DFT results

At the r²SCAN level, body-centered cubic nickel (remark: doubtful: it includes the strain energy of another functional's geometry) shows an energy relative to the face-centred cubic (fcc) structure of 119.2 meV/atom.